Computed values

## GdRuSi (P4/nmm), (100) surface, 4.2 Å film
r2SCAN+SOC results
net spin moment: 2.5 μ_B/atom

## LaNbMnGe₂ (100) (I4̄m2, No. 119), 4.0 Å film
HSE06 results
net spin moment: 0.2 μ_B/atom

## Al2MnWO8 (Cmmm), (100) surface, 9.3 Å film
r2SCAN results
net spin moment: 0.2 μ_B/atom

## FeCo₅Ni₁₂ (Cmmm, No. 65)
HSE06 results
net spin moment: 1.2 μ_B/atom

## UMo₂O₆ (C2/m, No. 12)
r2SCAN results
net spin moment: 0.2 μ_B/atom

## Ru2Co5, (0001) film, about 14 Å thick ({111} on the underlying cubic axes), with Cu for the outermost Ru
HISS results
net spin moment: 1.4 μ_B/atom

## M-type GdTaO4 (C2/c), (110) surface, 4.8 Å film
PBEsol+SOC results
net spin moment: 1.2 μ_B/atom

## Sc3Co2RhPt6 (C2/m)
HSE06 results
net spin moment: 0.4 μ_B/atom

## μ-Ta₇Fe₆ (101̄1), 4.2 Å film
r2SCAN results
net spin moment: 1.1 μ_B/atom

## CoPd₃ (112̄0) (R3̄m, No. 166), 5.4 Å film
GAM results
net spin moment: 0.8 μ_B/atom

## FeCo2 (C2/m), (001) surface, 4.0 Å film
r2SCAN results
net spin moment: 2.2 μ_B/atom

## Mn₃Fe₂Ge₃ (P6₃/mcm, No. 193)
r2SCAN results
net spin moment: 1.7 μ_B/atom

## TaFePt₂ (100) (I4/mmm, No. 139), 7.7 Å film
HSE06 results
net spin moment: 0.8 μ_B/atom

## CaIrO₄ (010) (P2₁/c, No. 14), 7.7 Å film
PBEsol results
net spin moment: 0.1 μ_B/atom

## TbGa₂ (P6/mmm, No. 191)
rev-vdW-DF2+U results
net spin moment: 2.1 μ_B/atom

## Hf₂ZrCo₃ (110) (P4/mmm, No. 123), 4.4 Å film
HSE06 results
net spin moment: 0.1 μ_B/atom